Computed values

Formula & Space group & Case & Method & Remark & Calculated band gap [eV] & experiment \\
\hline
orthorhombic La$_5$PAs$_4$ & Immm & - & HSE06 & doubtful: the gap is so narrow that the bands may be crossed or inverted & 0.05 & - \\
monoclinic NiPd$_4$Se & C2/m & - & r2SCAN & - & 0.00 & - \\
hexagonal CrSi$_2$ & - & +1% uniaxial strain along [0001], other dimensions held & HSE06 & - & 1.24 & unstrained CrSi2 (P6222): band gap 0.3 eV (approximate) \\
monoclinic Ta$_6$O & C2/m & - & HISS & - & 0.00 & - \\
B2AsSb & Aem2 & - & WC & - & 0.88 & - \\
trigonal TiCo$_2$Si$_6$ & P$\bar{3}$m1 & - & TM & - & 0.00 & - \\
tetragonal NaLiSn$_4$Cl$_{10}$ & I422 & - & HSE06@PBE & - & 3.63 & - \\
orthorhombic Hg$_3$Be$_2$Se$_4$Te & Imm2 & on the lattice of Cd3Be2Se4Te & HISS+SOC & - & 0.86 & - \\
tetragonal NaBaAgHfS$_4$ & P$\bar{4}$2c & - & HSE06 & - & 2.68 & - \\
trigonal Sn$_5$Pb$_4$Si$_3$ & P3m1 & +1.5% biaxial strain in the (11-20) plane & HSE06 & - & 0.00 & - \\
monoclinic Sr$_2$Zr$_3$O$_8$ & C2/m & - & evGW@r²SCAN & - & 6.68 & - \\
rhombohedral InF$_3$ & R$\bar{3}$c & - & PBE0@PBE & - & 7.17 & band gap 8.2 eV \\